First-principles data

Q: What does TM give for trigonal Co2Mn9Pt (P-3m1)?
A: The density of states within about 0.4 eV of the Fermi level is 1.342 states/eV per atom.

Q: What does SG4 give for orthorhombic AgSi3Sr (Fmm2)?
A: The density of states within about 0.4 eV of the Fermi level is 0.253 states/eV per atom.

Task: estimate the HSE12+SOC result for TiNb2N3 (P63mc).
Answer: density of states within about 0.4 eV of the Fermi level 0.416 states/eV per atom

Task: estimate the r²SCAN result for monoclinic Ge3SSe2Y6 (C2/m) ((001) in-plane biaxial strain of -0.75%).
Answer: density of states within about 0.4 eV of the Fermi level 0.223 states/eV per atom, energy relative to the unstrained cell 1.261 meV/atom and mean in-plane stress, positive in tension -1.044 GPa

Q: What does revTPSS give for tetragonal AlSe2Sn (I4/mcm)?
A: The density of states within about 0.4 eV of the Fermi level is 0.296 states/eV per atom.

Q: What does PBEsol give for rhombohedral AgHg3Mg2 (R-3m)?
A: The density of states within about 0.4 eV of the Fermi level is 0.315 states/eV per atom and the highest zone-centre vibration of the computed cell is 209.6 cm⁻¹.

Task: estimate the LDA (VWN) result for half-Heusler HfRuSb.
Answer: density of states within about 0.4 eV of the Fermi level 1.034 states/eV per atom

Q: What does PBEsol give for orthorhombic Fe6Ge2Ni3Si (Imm2)?
A: The density of states within about 0.4 eV of the Fermi level is 0.839 states/eV per atom, the spin polarisation near the Fermi level is -41.49 %, the shear modulus (Hill average) is 51.76 GPa, the Young's modulus (Hill average) is 143.1 GPa, the highest zone-centre vibration of the computed cell is 325.1 cm⁻¹ and the largest spin moment on one atom is 2.590 μB.

Task: estimate the PBEsol result for tetragonal Ag4Au3CuSb4 (I-42m).
Answer: density of states within about 0.4 eV of the Fermi level 0.306 states/eV per atom

Task: estimate the PBEsol result for monoclinic AgNiO2 (P2/m).
Answer: density of states within about 0.4 eV of the Fermi level 0.474 states/eV per atom and highest zone-centre vibration of the computed cell 648.9 cm⁻¹

Task: estimate the rev-vdW-DF2 result for tetragonal ordered Pd3AuMg1.5Cd0.5 (I4mm).
Answer: density of states within about 0.4 eV of the Fermi level 0.298 states/eV per atom

Q: What does optB86b-vdW give for rhombohedral As2Ga6InN5 (R3m)?
A: The density of states within about 0.4 eV of the Fermi level is 0.114 states/eV per atom.

Q: What does TPSS give for tetragonal CSi11 (P-4m2)?
A: The density of states within about 0.4 eV of the Fermi level is 0.053 states/eV per atom.

Task: estimate the BEEF-vdW result for tetragonal CuMn2Pd3 (P4/mmm).
Answer: density of states within about 0.4 eV of the Fermi level 0.392 states/eV per atom and largest spin moment on one atom 3.958 μB

Task: estimate the PBEsol result for monoclinic CaSeTeY (Cm).
Answer: density of states within about 0.4 eV of the Fermi level 0.390 states/eV per atom

Q: What does HSE06 give for Ag3Y6Al2In (Immm)?
A: The density of states within about 0.4 eV of the Fermi level is 0.491 states/eV per atom.